First-principles data

According to RPBE, diffusion of the Si self-interstitial along the coincidence interface of tetragonal WSi2(110) with Si-terminated 3C-SiC(111) (surface cell ratio 4:9, misorientation 0.2°, ε1 = -1.7% and ε2 = -2.5% in SiC) (remark: the same calculation in r2SCAN missed its lab check; an idealized interface) has a segregation energy from the same defect in bulk WSi2 (negative if bound) of -3.75 eV.

At the GGA-PBEsol level, diffusion of the Si vacancy along the coincidence interface of tetragonal WSi2(110) with Ta-terminated WC-type TaN(0001) (surface cell ratio 4:9, misorientation 0.2°, ε1 = 3.1% and ε2 = 2.3% in TaN) (remark: the same calculation in r2SCAN missed its lab check; an idealized interface) shows a segregation energy from the same defect in bulk WSi2 (negative if bound) of -1.25 eV.